{"formula": "V₄CuO₁₁", "sg": "Cm, #8", "xc": "r²SCAN", "net spin moment [μB/atom]": 0.06}
{"formula": "Mn₃CrP₆O₂₄", "sg": "R3, #146", "xc": "r²SCAN+U", "net spin moment [μB/atom]": 0.26}
{"formula": "NASICON-type SrMo₂P₃O₁₂", "xc": "r²SCAN", "net spin moment [μB/atom]": 0.28}
{"formula": "BaNi4O8", "sg": "R-3m", "xc": "r²SCAN", "net spin moment [μB/atom]": 0.00}
{"formula": "chromium monoarsenide", "sg": "P6₃/mmc, #194", "xc": "r²SCAN", "net spin moment [μB/atom]": 0.00, "lab value": "CrAs (zincblende, F-43m): saturation moment per atom = 1.5 μB (film, 300 K, epitaxial on GaAs(001), field in plane, SQUID magnetometry)"}
{"formula": "TiHf₄N₄", "sg": "I4/m, #87", "xc": "r²SCAN", "net spin moment [μB/atom]": 0.04}
{"formula": "vanadium(IV) fluoride", "sg": "Pmna, #53", "xc": "r²SCAN+U+rVV10", "net spin moment [μB/atom]": 0.00}
{"formula": "AlB2-type ytterbium diboride", "xc": "r²SCAN", "net spin moment [μB/atom]": 0.00}